With HISS, we obtain for interstitial H near the interface of SiO2 on relaxed Si0.25Ge0.75(001) (1.8 Å into the Si0.25Ge0.75 from interface 2, bonded to 1 Ge + 1 Si at charge +1, bonded to 1 Si at charge -1) (remark: one site in one model; a metastable level in HSE06; the same calculation in HSE06 missed its lab check) a thermodynamic charge transition level ε(+1/0) referenced to the Si₀.₂₅Ge₀.₇₅ valence band maximum of 0.38 eV and a thermodynamic charge transition level ε(0/-1) referenced to the Si₀.₂₅Ge₀.₇₅ valence band maximum of 0.38 eV.